β-Ga2O3/β-Al0.75In0.25GaO3 on β-Al0.75In0.25GaO3(010); a dielectric-dependent hybrid + SOC; CBM of β-Al0.75In0.25GaO3 relative to β-Ga2O3 0.518 eV; calculated band gap E_g of β-Ga2O3 5.05 eV; calculated band gap E_g of β-Al0.75In0.25GaO3 5.55 eV